Q: What does MS-PBEl give for Ag2Al (space group P4/nmm) (remark: doubtful)?
A: The density of states within about 0.2 eV of the Fermi level is 0.296 states/eV per atom.

Task: estimate the r²SCAN result for the Ba3SnN(11-20) surface (space group P63/mmc, #194) (slab thickness = 11.3 Å).
Answer: surface energy 0.51 J/m²

Task: estimate the r²SCAN result for Sn_Ga in Ti4AuGaC2 (space group P-6m2, #187) (substitution level 1/4).
Answer: density of states within about 0.4 eV of the Fermi level 0.535 states/eV per atom

Q: What does AM05 give for nickel pyrovanadate (Ni2V2O7) (space group C2/c, #15) (remark: not the ground state)?
A: The net magnetic moment is 0.36 μB per atom.